First-principles data

We ran HLE17 on Al₄N₃P [I-42m, tetragonal] and found that its hole effective mass mh* harmonically averaged over directions is 0.909 m_0.

We ran PBEsol on Ca₂CdZnTe₂Se₂ [Pmm2, orthorhombic] (remark: doubtful) and found that its hole effective mass mh* harmonically averaged over directions is 1.290 m_0.

We ran LDA on RbGeP [R3m, rhombohedral] and found that its hole effective mass mh* harmonically averaged over directions is 0.177 m_0, its Hill-averaged shear modulus GH is 27.41 GPa, its isotropic Young's modulus in the Voigt–Reuss–Hill (VRH) scheme is 67.34 GPa, its elastic stiffness coefficient c11 is 82.10 GPa and its elastic stiffness coefficient c12 is 22.05 GPa.

When Au₂CdSiSe₂STe [Cm, monoclinic] is calculated with r2SCAN, the hole effective mass mh* harmonically averaged over directions is 0.402 m_0, the largest normal-mode wavenumber at the simulation cell's Brillouin-zone center is 491.8 1/cm and the mixing energy relative to Au₂CdSiS₃Te and Au₂CdSiSe₃Te in the Cm structure is 2.925 meV atom⁻¹.

When Mg₃Hg₂Se₃Te₂ [Cm, monoclinic] is calculated with mTASK, the hole effective mass mh* harmonically averaged over directions is 0.442 m_0.

We ran r2SCAN on Mg₃HgSe₂Te₂ [P3m1, trigonal] and found that its hole effective mass mh* harmonically averaged over directions is 0.284 m_0.

We ran r2SCAN+D3(BJ)-ATM on TlGaCl₃F₃ [P1, triclinic] (remark: doubtful) and found that its hole effective mass mh* harmonically averaged over directions is 1.867 m_0.

We ran PBEsol on lithium barium silver phosphide (LiBa₂AgP₂) [P-6m2, hexagonal] and found that its hole effective mass mh* harmonically averaged over directions is 0.161 m_0, its Hill-averaged shear modulus GH is 34.12 GPa, its isotropic Young's modulus in the Voigt–Reuss–Hill (VRH) scheme is 83.71 GPa, its elastic stiffness coefficient c11 is 107.9 GPa and its elastic stiffness coefficient c12 is 29.04 GPa.

When Pb₆S₂Te₃Se [Amm2, orthorhombic] is calculated with TASK, the hole effective mass mh* harmonically averaged over directions is 0.247 m_0.

When LuH₂Cl [R-3m, rhombohedral] is calculated with optPBE-vdW, the hole effective mass mh* harmonically averaged over directions is 0.239 m_0, the Hill-averaged shear modulus GH is 24.13 GPa, the isotropic Young's modulus in the Voigt–Reuss–Hill (VRH) scheme is 60.51 GPa, the elastic stiffness coefficient c11 is 139.5 GPa and the elastic stiffness coefficient c12 is 37.96 GPa.

We ran mTASK on indium(III) arsenate (InAsO₄) [C222₁, orthorhombic] (remark: doubtful) and found that its hole effective mass mh* harmonically averaged over directions is 4.554 m_0.

We ran MS0 on calcium beryllium zinc oxide (CaBeZn₂O₄) [I-42m, tetragonal] (remark: doubtful) and found that its hole effective mass mh* harmonically averaged over directions is 1.509 m_0.

We ran LDA on InAl₂P₂N [I-4m2, tetragonal] and found that its hole effective mass mh* harmonically averaged over directions is 0.199 m_0, its Hill-averaged shear modulus GH is 47.43 GPa, its isotropic Young's modulus in the Voigt–Reuss–Hill (VRH) scheme is 123.0 GPa, its elastic stiffness coefficient c11 is 184.5 GPa and its elastic stiffness coefficient c12 is 65.23 GPa.

We ran r2SCAN on strontium scandium bismuth oxide (Sr₂ScBiO₆) [R-3, rhombohedral] (remark: doubtful) and found that its hole effective mass mh* harmonically averaged over directions is 3.106 m_0.

When Li₄CuNBrCl [Imm2, orthorhombic] is calculated with PBEsol (remark: doubtful), the hole effective mass mh* harmonically averaged over directions is 1.063 m_0.

When lithium copper gallium selenide (LiCuGa₂Se₄) [I-42m, tetragonal] is calculated with r2SCAN, the hole effective mass mh* harmonically averaged over directions is 0.465 m_0.

We ran r2SCAN on lutetium yttrium oxide (LuYO₃) [P2₁/m, monoclinic] (remark: doubtful) and found that its hole effective mass mh* harmonically averaged over directions is 1.527 m_0.

When Cu₂CaSiSe₄ [I-42m, tetragonal] is calculated with PBEsol+U+SOC, the hole effective mass mh* harmonically averaged over directions is 0.638 m_0.

We ran LDA on Cs3LaSc2S6 [Cm] (remark: doubtful) and found that its hole effective mass mh* harmonically averaged over directions is 0.675 m_0.

We ran MS1 on Sc2InY2N5 [I4mm] and found that its hole effective mass mh* harmonically averaged over directions is 0.404 m_0.

When sodium bismuth sulfide (NaBiS₂) [Pm, monoclinic] is calculated with AK13 (remark: doubtful), the hole effective mass mh* harmonically averaged over directions is 0.149 m_0.

When FrCs₃At₄ [Im-3m, cubic] is calculated with HSE06, the hole effective mass mh* harmonically averaged over directions is 0.866 m_0, the Hill-averaged shear modulus GH is 5.58 GPa, the isotropic Young's modulus in the Voigt–Reuss–Hill (VRH) scheme is 14.02 GPa, the largest normal-mode wavenumber at the simulation cell's Brillouin-zone center is 49.30 1/cm, the mixing energy relative to FrAt and CsAt in the Pm-3m structure is 0.569 meV atom⁻¹ and the Poisson's ratio νH in the Hill approximation is 0.258.

When cesium yttrium indium bromide (CsYIn₂Br₆) [R3, rhombohedral] is calculated with r2SCAN, the hole effective mass mh* harmonically averaged over directions is 1.014 m_0.

We ran r2SCAN on magnesium cadmium tin sulfide (MgCdSnS₃) [P3m1, trigonal] and found that its hole effective mass mh* harmonically averaged over directions is 0.566 m_0.

We ran r2SCAN on HfSiC2 [Cm] (remark: doubtful) and found that its hole effective mass mh* harmonically averaged over directions is 1.346 m_0.

We ran r2SCAN+D3(BJ)+SOC on Rb₅CuSbAs [R3m, rhombohedral] (remark: doubtful) and found that its hole effective mass mh* harmonically averaged over directions is 1.292 m_0.

We ran r2SCAN on MgLiCuSnSe₄ [I-4, tetragonal] and found that its hole effective mass mh* harmonically averaged over directions is 0.475 m_0, its largest normal-mode wavenumber at the simulation cell's Brillouin-zone center is 353.2 1/cm and its mixing energy relative to MgCu₂SnSe₄ and MgLi₂SnSe₄ in the I-4 structure is 7.802 meV atom⁻¹.

When Zr₂HfS₂Se₄ [P3m1, trigonal] is calculated with TASK, the hole effective mass mh* harmonically averaged over directions is 0.332 m_0.

We ran rVV10 on As₂SSe₂ [R-3m, rhombohedral] (remark: doubtful: the gap is so narrow that the bands may be inverted) and found that its hole effective mass mh* harmonically averaged over directions is 0.201 m_0.

When Mg₂Zn₂SnSiO₈ [C2/m, monoclinic] is calculated with r2SCAN+rVV10 (remark: doubtful), the hole effective mass mh* harmonically averaged over directions is 1.521 m_0.

We ran WC on Ba₄P₂ClBr [P2/m, monoclinic] (remark: doubtful) and found that its hole effective mass mh* harmonically averaged over directions is 1.441 m_0.

We ran LDA on Sr2ScAuO6 [Fm-3m] (remark: doubtful) and found that its hole effective mass mh* harmonically averaged over directions is 2.164 m_0.